Simulation summary

According to r2SCAN+rVV10, hexagonal BaI$_2$ (temperature: 300 K) has a frequency below which heat is carried in 100 nm grains (50%) of 35 cm-1 and a frequency below which heat is carried in 100 nm grains (90%) of 91 cm-1.
At the DFT-r2SCAN level, SrAu$_2$ (space group No. 74) shows a mean phonon frequency (Sr) of 103 cm-1 and a mean phonon frequency (Au) of 70 cm-1.